formula, symmetry, case, theory, remark, result
ZnBi, Pbca, +0.8% biaxial strain in the (001) plane, LDA, -, electronic density of states near the Fermi level (within about 0.4 eV) 0.138 states/eV per atom
TaAsI, "P-6m2, No. 187", with the lattice vectors of TaPI, r2SCAN+D3(BJ), -, electronic density of states near the Fermi level (within about 0.4 eV) 0.656 states/eV per atom
HfWN2, "P3m1, No. 156", -, PBEsol, -, electronic density of states near the Fermi level (within about 0.4 eV) 0.324 states/eV per atom
NaFeO2, "R-3m, No. 166", magnetic ordering: ferromagnetic, WC, doubtful, electronic density of states near the Fermi level (within about 0.4 eV) 0.592 states/eV per atom; DOS spin polarization near EF -98.29 %
ordered TaW0.5Mo0.5Si4, "Cmm2, No. 35", -3% biaxial (100) strain at constant perpendicular cell length, PBE, -, electronic density of states near the Fermi level (within about 0.4 eV) 0.226 states/eV per atom; strain energy 47.63 meV atom⁻¹; direction-averaged in-plane stress σip (positive for tension) -19.36 GPa
ordered Hf0.25Zr0.75Si2, "Amm2, No. 38", with the lattice vectors of HfTi3Si8, PBEsol, -, electronic density of states near the Fermi level (within about 0.4 eV) 0.216 states/eV per atom
Zr2Ti4NbN7, "R-3m, No. 166", -, PBE, -, electronic density of states near the Fermi level (within about 0.4 eV) 0.411 states/eV per atom
W3NbS7Se, "P3m1, No. 156", -, PBE+D3(BJ), -, electronic density of states near the Fermi level (within about 0.4 eV) 0.197 states/eV per atom
Ru2RhAl3, Pmmm, -, r2SCAN, doubtful, electronic density of states near the Fermi level (within about 0.4 eV) 0.506 states/eV per atom
WMoSe2Te2, P21/m, "+1.6% biaxial strain in the (001) plane, other dimensions held", PBE+D3(BJ), -, electronic density of states near the Fermi level (within about 0.4 eV) 0.318 states/eV per atom; strain energy 6.824 meV atom⁻¹; direction-averaged in-plane stress σip (positive for tension) 2.987 GPa
In2MnPbTe4, "I-42m, No. 121", -, PBEsol, -, electronic density of states near the Fermi level (within about 0.4 eV) 0.459 states/eV per atom; largest atomic spin magnetic moment 4.015 Bohr magnetons
ZnMn2Te4, "Fd-3m, No. 227", -, LDA, -, electronic density of states near the Fermi level (within about 0.4 eV) 0.645 states/eV per atom; DOS spin polarization near EF 8.56 %; largest atomic spin magnetic moment 3.699 Bohr magnetons